HSE06 run on Ca₃MgO₄ (Cmmm), +1.6% uniaxial strain along [001] finished: theoretical smallest direct gap = 5.598 eV
rVV10 run on β-indium monoselenide, +2% uniaxial strain along [1-100], other dimensions held finished: lowest optical phonon at the zone centre (negative if imaginary) = 14.82 cm⁻¹
HSE06 run on Y₂Ga (I4/mmm) finished: elastic Debye temperature = 293.0 K
LDA run on SnGe4Se4Te (R3m) (remark: without LO-TO splitting) finished: highest zone-center phonon frequency = 197 cm⁻¹